DFT results

When rock-salt barium telluride (under biaxial strain of +1.5% in the (001) plane, other dimensions fixed) is calculated with WC, the energy relative to the unstrained cell is 4.510 meV/atom and the mean in-plane stress, positive in tension is 1.118 GPa.